Simulation summary

## O + SiH$_{4}$ → OH + SiH$_{3}$ (abstraction, gas phase)
transition-state theory with Eckart tunneling on CCSD(T)//ωB97X-D3(BJ) results
remark: this method's rates of abstraction were about tenfold off measurements; a structure keeps a stray imaginary mode
log10 rate constant (cm3 molecule-1 s-1, 100 °C, high-P limit): -13.5
log10 rate constant (cm3 molecule-1 s-1, 200 °C, high-P limit): -12.8
log10 rate constant (cm3 molecule-1 s-1, 300 °C, high-P limit): -12.3
log10 rate constant (cm3 molecule-1 s-1, 400 °C, high-P limit): -12.0

## gas-phase ligand exchange IrCp(CO)2 + Al(CH3)3 → Ir(CH3)(CO)2 + Al(CH3)2Cp
transition-state theory with Eckart tunneling on ωB97M-V//ωB97X-D3(BJ) results
remark: not checked against measurements; one step's saddle wasn't found in DFT
log10 rate constant (cm3 molecule-1 s-1, 100 °C, high-P limit): -32.0
log10 rate constant (cm3 molecule-1 s-1, 200 °C, high-P limit): -27.5
log10 rate constant (cm3 molecule-1 s-1, 300 °C, high-P limit): -25.3
log10 rate constant (cm3 molecule-1 s-1, 400 °C, high-P limit): -23.7

## homogeneous gas-phase protolytic reaction between ZrF$_{4}$ and HCl producing ZrClF$_{3}$ and HF
transition-state theory with Eckart tunneling on PBE0-D3(BJ)//ωB97X-D3(BJ) results
remark: the same calculation in ωB97M-V missed its lab check on rates
log10 rate constant (cm3 molecule-1 s-1, 100 °C, high-P limit): -14.2
log10 rate constant (cm3 molecule-1 s-1, 200 °C, high-P limit): -13.8
log10 rate constant (cm3 molecule-1 s-1, 300 °C, high-P limit): -13.6
log10 rate constant (cm3 molecule-1 s-1, 400 °C, high-P limit): -13.4

## gas-phase reaction MoF6 + cyclo[CH2SiH2CH2SiH2] → Mo(CH2SiH2CH2SiH2F)F5, second reactant: a molecular model of a carbosilane ring of two Si; surface modeled: a low-k organosilicate
transition-state theory with Eckart tunneling on PBE0-D3(BJ)//ωB97X-D3(BJ) results
remark: not checked against measurements
log10 rate constant (cm3 molecule-1 s-1, 100 °C, high-P limit): -33.3
log10 rate constant (cm3 molecule-1 s-1, 200 °C, high-P limit): -29.4
log10 rate constant (cm3 molecule-1 s-1, 300 °C, high-P limit): -26.9
log10 rate constant (cm3 molecule-1 s-1, 400 °C, high-P limit): -25.1

## gas-phase protolysis Pt(MeCp)(CH3)3 + HCOOH → Pt(HCOO)(MeCp)(CH3)2 + CH4
transition-state theory with Eckart tunneling on ωB97M-V//ωB97X-D3(BJ) results
remark: this method missed its lab check on rates
log10 rate constant (cm3 molecule-1 s-1, 100 °C, high-P limit): -35.9
log10 rate constant (cm3 molecule-1 s-1, 200 °C, high-P limit): -31.6
log10 rate constant (cm3 molecule-1 s-1, 300 °C, high-P limit): -28.7
log10 rate constant (cm3 molecule-1 s-1, 400 °C, high-P limit): -26.6

## gas-phase protolysis Co(tmeda)Cl2 + HI → Co(tmeda)ClI + HCl, tmeda: tetramethylethylenediamine
transition-state theory with Eckart tunneling on ωB97M-V//ωB97X-D3(BJ) results
remark: this method missed its lab check on rates
log10 rate constant (cm3 molecule-1 s-1, 100 °C, high-P limit): -15.2
log10 rate constant (cm3 molecule-1 s-1, 200 °C, high-P limit): -14.9
log10 rate constant (cm3 molecule-1 s-1, 300 °C, high-P limit): -14.7
log10 rate constant (cm3 molecule-1 s-1, 400 °C, high-P limit): -14.5

## the gas-phase oxidative addition Rh(acac) + CH4 → RhH(acac)(CH3), acac: acetylacetonate
transition-state theory with Eckart tunneling on PBE0-D3(BJ)//ωB97X-D3(BJ) results
remark: the same calculation in ωB97M-V missed its lab check on rates; a ground state's spin is unsure; needs a change of spin, so may be far slower; overstated, as the saddle lies below the reactants; may be far slower at low pressure
decadic logarithm of the infinite-pressure rate coefficient in cm³ s⁻¹ molecule⁻¹ for the singlet route at 100 °C: -10.5
decadic logarithm of the infinite-pressure rate coefficient in cm³ s⁻¹ molecule⁻¹ for the singlet route at 200 °C: -11.1
decadic logarithm of the infinite-pressure rate coefficient in cm³ s⁻¹ molecule⁻¹ for the singlet route at 300 °C: -11.5
decadic logarithm of the infinite-pressure rate coefficient in cm³ s⁻¹ molecule⁻¹ for the singlet route at 400 °C: -11.7

## the gas-phase protolysis SiHCl3 + CH3OH → SiHCl2OCH3 + HCl
transition-state theory with Eckart tunneling on PBE0-D3(BJ)//ωB97X-D3(BJ) results
remark: the same calculation in ωB97M-V missed its lab check on rates
log10 rate constant (cm3 molecule-1 s-1, 100 °C, high-P limit): -21.0
log10 rate constant (cm3 molecule-1 s-1, 200 °C, high-P limit): -19.6
log10 rate constant (cm3 molecule-1 s-1, 300 °C, high-P limit): -18.7
log10 rate constant (cm3 molecule-1 s-1, 400 °C, high-P limit): -18.0

## the gas-phase reaction Si(CH3)3(N(CH3)2) + Si(OH)(NH2)3 → Si(CH3)3(OSi(NH2)3) + HN(CH3)2, second reactant: a molecular model of a silanol on nitride; surface modeled: silicon nitride
transition-state theory with Eckart tunneling on ωB97M-V//ωB97X-D3(BJ) results
remark: not checked against measurements
log10 rate constant (cm3 molecule-1 s-1, 100 °C, high-P limit): -24.8
log10 rate constant (cm3 molecule-1 s-1, 200 °C, high-P limit): -23.2
log10 rate constant (cm3 molecule-1 s-1, 300 °C, high-P limit): -22.2
log10 rate constant (cm3 molecule-1 s-1, 400 °C, high-P limit): -21.4

## gas-phase ligand exchange Cu(acac)2 + SiH3N(CH3)2 → Cu(N(CH3)2)(acac) + SiH3OC(CH3)(CHC(CH3)(O)), acac: acetylacetonate
transition-state theory with Eckart tunneling on PBE0-D3(BJ)//ωB97X-D3(BJ) results
remark: not checked against measurements
log10 rate constant (cm3 molecule-1 s-1, 100 °C, high-P limit): -26.6
log10 rate constant (cm3 molecule-1 s-1, 200 °C, high-P limit): -24.3
log10 rate constant (cm3 molecule-1 s-1, 300 °C, high-P limit): -22.8
log10 rate constant (cm3 molecule-1 s-1, 400 °C, high-P limit): -21.7

## gas-phase abstraction from SiH$_{2}$Cl$_{2}$ by CH$_{3}$ to form SiHCl$_{2}$ and CH$_{4}$
transition-state theory with Eckart tunneling on ωB97M-V//ωB97X-D3(BJ) results
log10 rate constant (cm3 molecule-1 s-1, 100 °C, high-P limit): -16.0
log10 rate constant (cm3 molecule-1 s-1, 200 °C, high-P limit): -15.3
log10 rate constant (cm3 molecule-1 s-1, 300 °C, high-P limit): -14.7
log10 rate constant (cm3 molecule-1 s-1, 400 °C, high-P limit): -14.3

## gas-phase silyl group transfer between InCl$_{3}$ and SiH$_{2}$Cl$_{2}$ producing In(SiHCl$_{2}$)Cl$_{2}$ and HCl
transition-state theory with Eckart tunneling on PW6B95-D3(BJ)//ωB97X-D3(BJ) results
remark: not checked against measurements
log10 rate constant (cm3 molecule-1 s-1, 100 °C, high-P limit): -34.5
log10 rate constant (cm3 molecule-1 s-1, 200 °C, high-P limit): -30.3
log10 rate constant (cm3 molecule-1 s-1, 300 °C, high-P limit): -27.5
log10 rate constant (cm3 molecule-1 s-1, 400 °C, high-P limit): -25.5

## the gas-phase addition VOCl3 + H2O → V(OH)2Cl3
transition-state theory with Eckart tunneling on PBE0-D3(BJ)//ωB97X-D3(BJ) results
remark: not checked against measurements; may be far slower at low pressure
log10 rate constant (cm3 molecule-1 s-1, 100 °C, high-P limit): -30.8
log10 rate constant (cm3 molecule-1 s-1, 200 °C, high-P limit): -27.3
log10 rate constant (cm3 molecule-1 s-1, 300 °C, high-P limit): -24.9
log10 rate constant (cm3 molecule-1 s-1, 400 °C, high-P limit): -23.1

## the gas-phase oxidative addition Ir(acac) + CH3OH → IrH(CH3O)(acac), acac: acetylacetonate
transition-state theory with Eckart tunneling on ωB97M-V//ωB97X-D3(BJ) results
remark: this method missed its lab check on rates; in ωB97M-V at 300 °C it's limited by collisions, so only an upper bound; overstated, as the saddle lies below the reactants; may be far slower at low pressure
log10 rate constant (cm3 molecule-1 s-1, 100 °C, high-P limit): -9.4
log10 rate constant (cm3 molecule-1 s-1, 200 °C, high-P limit): -9.3
log10 rate constant (cm3 molecule-1 s-1, 300 °C, high-P limit): -9.4
log10 rate constant (cm3 molecule-1 s-1, 400 °C, high-P limit): -9.7

## the gas-phase reaction RuO4 + SiH(OSiH3)3 → RuO2(OSi(OSiH3)3)(OH), second reactant: a molecular model of a hydride; surface modeled: silica
transition-state theory with Eckart tunneling on r2SCAN-D4//ωB97X-D3(BJ) results
remark: not checked against measurements
log10 rate constant (cm3 molecule-1 s-1, 100 °C, high-P limit): -17.4
log10 rate constant (cm3 molecule-1 s-1, 200 °C, high-P limit): -16.7
log10 rate constant (cm3 molecule-1 s-1, 300 °C, high-P limit): -16.2
log10 rate constant (cm3 molecule-1 s-1, 400 °C, high-P limit): -15.9

## gas-phase reaction Mo(cyclo[CH2CHCHCHCHCHCH])(CO)2 + Si(NH2)4 → MoH(cyclo[CH2CHCHCHCHCHCH])(NHSi(NH2)3)(CO)2, second reactant: a molecular model of an amino group; surface modeled: silicon nitride
transition-state theory with Eckart tunneling on ωB97M-V//ωB97X-D3(BJ) results
remark: not checked against measurements
log10 rate constant (cm3 molecule-1 s-1, 100 °C, high-P limit): -19.3
log10 rate constant (cm3 molecule-1 s-1, 200 °C, high-P limit): -18.5
log10 rate constant (cm3 molecule-1 s-1, 300 °C, high-P limit): -17.9
log10 rate constant (cm3 molecule-1 s-1, 400 °C, high-P limit): -17.5

## gas-phase abstraction Mo(N(CH3)2)4 + OH → Mo(CH3NCH2)(N(CH3)2)3 + H2O
transition-state theory with Eckart tunneling on PW6B95-D3(BJ)//ωB97X-D3(BJ) results
remark: not checked against measurements; in ωB97M-V at 300 °C it's limited by collisions, so only an upper bound; spin-contaminated; part of the path wasn't followed, so the barrier may be higher; overstated, as the saddle lies below the reactants
log10 rate constant (cm3 molecule-1 s-1, 100 °C, high-P limit): -9.3
log10 rate constant (cm3 molecule-1 s-1, 200 °C, high-P limit): -9.2
log10 rate constant (cm3 molecule-1 s-1, 300 °C, high-P limit): -9.2
log10 rate constant (cm3 molecule-1 s-1, 400 °C, high-P limit): -9.1

## gas-phase oxidative addition Rh(MeCp) + Si2H6 → Rh(MeCp)(SiH3)2
transition-state theory with Eckart tunneling on PBE0-D3(BJ)//ωB97X-D3(BJ) results
remark: the same calculation in ωB97M-V missed its lab check on rates; in ωB97M-V at 300 °C it's limited by collisions, so only an upper bound; needs a change of spin, so may be far slower; overstated, as the saddle lies below the reactants; may be far slower at low pressure; a path in another spin may be far faster
log₁₀ k$_{∞}$ at 100 °C (triplet PES, k$_{∞}$ in cm³ molec⁻¹ s⁻¹): -9.5
log₁₀ k$_{∞}$ at 200 °C (triplet PES, k$_{∞}$ in cm³ molec⁻¹ s⁻¹): -9.4
log₁₀ k$_{∞}$ at 300 °C (triplet PES, k$_{∞}$ in cm³ molec⁻¹ s⁻¹): -9.4
log₁₀ k$_{∞}$ at 400 °C (triplet PES, k$_{∞}$ in cm³ molec⁻¹ s⁻¹): -9.4

## the gas-phase ligand exchange SiH3N(CH3)2 + AlCl3 → SiH2ClN(CH3)2 + AlHCl2
transition-state theory with Eckart tunneling on ωB97M-V//ωB97X-D3(BJ) results
remark: not checked against measurements; the pair may be trapped as a complex
log10 rate constant (cm3 molecule-1 s-1, 100 °C, high-P limit): -18.6
log10 rate constant (cm3 molecule-1 s-1, 200 °C, high-P limit): -17.9
log10 rate constant (cm3 molecule-1 s-1, 300 °C, high-P limit): -17.4
log10 rate constant (cm3 molecule-1 s-1, 400 °C, high-P limit): -17.1

## gas-phase reaction Si(CH3)3(NHSi(CH3)3) + Si(CH3)(OSiH3)3 → Si(CH3)4 + Si(CH3)3(NHSi(OSiH3)3), second reactant: a molecular model of a methyl; surface modeled: a low-k organosilicate
transition-state theory with Eckart tunneling on PW6B95-D3(BJ)//ωB97X-D3(BJ) results
remark: not checked against measurements
log10 rate constant (cm3 molecule-1 s-1, 100 °C, high-P limit): -50.8
log10 rate constant (cm3 molecule-1 s-1, 200 °C, high-P limit): -44.1
log10 rate constant (cm3 molecule-1 s-1, 300 °C, high-P limit): -39.6
log10 rate constant (cm3 molecule-1 s-1, 400 °C, high-P limit): -36.5

## gas-phase reaction CH3C(O)OH + SiH(NH2)3 → H2 + Si(NH2)3(OC(O)(CH3)), second reactant: a molecular model of a hydride on nitride; surface modeled: silicon nitride
transition-state theory with Eckart tunneling on CCSD(T)//ωB97X-D3(BJ) results
remark: not checked against measurements
log10 rate constant (cm3 molecule-1 s-1, 100 °C, high-P limit): -26.4
log10 rate constant (cm3 molecule-1 s-1, 200 °C, high-P limit): -24.2
log10 rate constant (cm3 molecule-1 s-1, 300 °C, high-P limit): -22.7
log10 rate constant (cm3 molecule-1 s-1, 400 °C, high-P limit): -21.7

## gas-phase abstraction Ni(acac)2 + H → Ni(CH3C(O)CHC(CH2)O)(acac) + H2, acac: acetylacetonate
transition-state theory with Eckart tunneling on PW6B95-D3(BJ)//ωB97X-D3(BJ) results
remark: not checked against measurements; a ground state's spin is unsure
log10 rate constant (cm3 molecule-1 s-1, 100 °C, high-P limit): -13.5
log10 rate constant (cm3 molecule-1 s-1, 200 °C, high-P limit): -13.0
log10 rate constant (cm3 molecule-1 s-1, 300 °C, high-P limit): -12.6
log10 rate constant (cm3 molecule-1 s-1, 400 °C, high-P limit): -12.3

## gas-phase oxidative-addition pathway from Mo(CO)₅ + CH₃OH to MoH(CH₃O)(CO)₅
transition-state theory with Eckart tunneling on ωB97M-V//ωB97X-D3(BJ) results
remark: this method missed its lab check on rates; may be far slower at low pressure
log10 rate constant (cm3 molecule-1 s-1, 100 °C, high-P limit): -27.0
log10 rate constant (cm3 molecule-1 s-1, 200 °C, high-P limit): -24.3
log10 rate constant (cm3 molecule-1 s-1, 300 °C, high-P limit): -22.4
log10 rate constant (cm3 molecule-1 s-1, 400 °C, high-P limit): -21.1

## gas-phase silyl group transfer between TaCl$_{5}$ and Si$_{2}$Cl$_{6}$ producing Ta(SiCl$_{3}$)Cl$_{4}$ and SiCl$_{4}$
transition-state theory with Eckart tunneling on PW6B95-D3(BJ)//ωB97X-D3(BJ) results
remark: not checked against measurements; a far lower saddle may exist
log10 rate constant (cm3 molecule-1 s-1, 100 °C, high-P limit): -37.8
log10 rate constant (cm3 molecule-1 s-1, 200 °C, high-P limit): -33.1
log10 rate constant (cm3 molecule-1 s-1, 300 °C, high-P limit): -30.1
log10 rate constant (cm3 molecule-1 s-1, 400 °C, high-P limit): -27.9

## gas-phase abstraction Ru(cymene)(tmm) + OH → Ru(cyclo[C(C(CH3)2)CHCHC(CH3)CHCH])(tmm) + H2O, cymene: p-cymene, tmm: trimethylenemethane
transition-state theory with Eckart tunneling on ωB97M-V//ωB97X-D3(BJ) results
remark: not checked against measurements; overstated, as the saddle lies below the reactants
log10 rate constant (cm3 molecule-1 s-1, 100 °C, high-P limit): -10.2
log10 rate constant (cm3 molecule-1 s-1, 200 °C, high-P limit): -10.8
log10 rate constant (cm3 molecule-1 s-1, 300 °C, high-P limit): -11.2
log10 rate constant (cm3 molecule-1 s-1, 400 °C, high-P limit): -11.4

## the gas-phase protolysis TiI4 + CH3OH → Ti(CH3O)I3 + HI
transition-state theory with Eckart tunneling on r2SCAN-D4//ωB97X-D3(BJ) results
remark: the same calculation in ωB97M-V missed its lab check on rates
log10 rate constant (cm3 molecule-1 s-1, 100 °C, high-P limit): -15.0
log10 rate constant (cm3 molecule-1 s-1, 200 °C, high-P limit): -14.6
log10 rate constant (cm3 molecule-1 s-1, 300 °C, high-P limit): -14.3
log10 rate constant (cm3 molecule-1 s-1, 400 °C, high-P limit): -14.0

## gas-phase protolysis Mo(CH2CHCH2)Cp(CO)2 + CH3OH → Mo(CH3O)Cp(CO)2 + CH3CHCH2
transition-state theory with Eckart tunneling on r2SCAN-D4//ωB97X-D3(BJ) results
remark: the same calculation in ωB97M-V missed its lab check on rates; part of the path wasn't followed, so the barrier may be higher
log10 rate constant (cm3 molecule-1 s-1, 100 °C, high-P limit): -23.4
log10 rate constant (cm3 molecule-1 s-1, 200 °C, high-P limit): -21.5
log10 rate constant (cm3 molecule-1 s-1, 300 °C, high-P limit): -20.3
log10 rate constant (cm3 molecule-1 s-1, 400 °C, high-P limit): -19.4

## the gas-phase ligand exchange Ni(CH2CHCH2)Cp + AlH3 → NiH(CH2CHCH2) + AlH2Cp
transition-state theory with Eckart tunneling on PBE0-D3(BJ)//ωB97X-D3(BJ) results
remark: not checked against measurements; in ωB97M-V at 300 °C it's limited by the products' separation, so only an upper bound; overstated, as the saddle lies below the reactants
log10 rate constant (cm3 molecule-1 s-1, 100 °C, high-P limit): -22.6
log10 rate constant (cm3 molecule-1 s-1, 200 °C, high-P limit): -19.3
log10 rate constant (cm3 molecule-1 s-1, 300 °C, high-P limit): -17.1
log10 rate constant (cm3 molecule-1 s-1, 400 °C, high-P limit): -15.6

## gas-phase oxidative addition Ru(CH3)Cp(CO) + SiH2Cl2 → Ru(SiH2Cl)(CH3)CpCl(CO)
transition-state theory with Eckart tunneling on PW6B95-D3(BJ)//ωB97X-D3(BJ) results
remark: the same calculation in ωB97M-V missed its lab check on rates; part of the path wasn't followed, so the barrier may be higher; overstated, as the saddle lies below the reactants; may be far slower at low pressure; the pair may be trapped as a complex
log10 rate constant (cm3 molecule-1 s-1, 100 °C, high-P limit): -10.3
log10 rate constant (cm3 molecule-1 s-1, 200 °C, high-P limit): -11.4
log10 rate constant (cm3 molecule-1 s-1, 300 °C, high-P limit): -12.2
log10 rate constant (cm3 molecule-1 s-1, 400 °C, high-P limit): -12.8

## the gas-phase silylation SiHCl3 + Si2H6 → SiH3SiHCl2 + SiH3Cl
transition-state theory with Eckart tunneling on PW6B95-D3(BJ)//ωB97X-D3(BJ) results
remark: not checked against measurements
log10 rate constant (cm3 molecule-1 s-1, 100 °C, high-P limit): -46.1
log10 rate constant (cm3 molecule-1 s-1, 200 °C, high-P limit): -39.4
log10 rate constant (cm3 molecule-1 s-1, 300 °C, high-P limit): -35.0
log10 rate constant (cm3 molecule-1 s-1, 400 °C, high-P limit): -31.9

## gas-phase ligand-exchange reaction In(CH$_{3}$)$_{3}$ + BCl$_{3}$ → In(CH$_{3}$)$_{2}$Cl + BCl$_{2}$CH$_{3}$
transition-state theory with Eckart tunneling on PBE0-D3(BJ)//ωB97X-D3(BJ) results
remark: not checked against measurements
log10 rate constant (cm3 molecule-1 s-1, 100 °C, high-P limit): -17.9
log10 rate constant (cm3 molecule-1 s-1, 200 °C, high-P limit): -17.3
log10 rate constant (cm3 molecule-1 s-1, 300 °C, high-P limit): -16.9
log10 rate constant (cm3 molecule-1 s-1, 400 °C, high-P limit): -16.5

## gas-phase oxidative addition of NH$_{3}$ to Ru(CO)$_{4}$ to form RuH(NH$_{2}$)(CO)$_{4}$
transition-state theory with Eckart tunneling on ωB97M-V//ωB97X-D3(BJ) results
remark: this method missed its lab check on rates; may be far slower at low pressure
log10 rate constant (cm3 molecule-1 s-1, 100 °C, high-P limit): -23.8
log10 rate constant (cm3 molecule-1 s-1, 200 °C, high-P limit): -21.7
log10 rate constant (cm3 molecule-1 s-1, 300 °C, high-P limit): -20.2
log10 rate constant (cm3 molecule-1 s-1, 400 °C, high-P limit): -19.1